Simulation summary

the VSi2(10-11) surface in P6222, hexagonal (outer planes as cut: VSi/V/VSi/Si at depths of 0.0/0.6/1.1/1.7 Å) was studied in optB88-vdW//rev-vdW-DF2 (remark: not checked against measurements), where its work function φ equals 4.29 eV. Experiment gives VSi2 (P6222) a work function of 3.2 eV (298 K).

the ZrSi2(111) surface in Cmcm, orthorhombic (outer planes as cut: Zr/Si/Si2/Si at depths of 0.0/0.1/0.9/1.7 Å, axes: 3.7 × 14.8 × 3.7 Å) was studied in rev-vdW-DF2 (remark: not checked against measurements), where its work function φ equals 4.17 eV. As measured, ZrSi2 (Cmcm) has a work function of 3.9 eV (approximate mid-value of reported values).

Within RPBE//rev-vdW-DF2, the MoSi2(101) surface in I4/mmm, tetragonal (outer planes as cut: Mo/Si/Si/Mo at depths of 0.0/1.0/2.0/3.0 Å, axes: 3.2 × 3.2 × 7.9 Å) (remark: not checked against measurements) is found to have a work function φ of 3.38 eV. In experiments on MoSi2 (I4/mmm), the work function is 4.73 eV.

Al/Cu(111) surface alloy with 0.25 ML Al in the top layer was studied in RPBE (remark: the added element's arrangement is assumed), where its work function φ equals 4.56 eV.